{"compound": "low-density amorphous InGaZnO4 (4.75 g/cm³)", "system": "In atom (neighbours O at 2.10, 2.10, 2.11, 2.19 and 2.20 Å; nearest metal In at 3.15 Å; 2.34 Å from the defect) at an O vacancy (charge +1; the missing O was bonded to 1 In, 2 Ga and 1 Zn; nearest metals Ga at 1.9 Å, Ga at 2.1 Å, In at 2.3 Å, Zn at 2.5 Å and Ga at 2.9 Å)", "method": "LAK on r2SCAN geometries", "remark": "not checked against measurements; a learned potential made the glass; the isotropic part lacks core polarization; this form is never the stable one in HSE06", "a_iso(¹¹⁵In) [MHz]": 142, "¹¹⁵In HFCC (smallest-magnitude principal component) [MHz]": 138, "principal value of A(¹¹⁵In) with the second-largest magnitude [MHz]": 139, "¹¹⁵In A-tensor principal value (largest by absolute value) [MHz]": 151}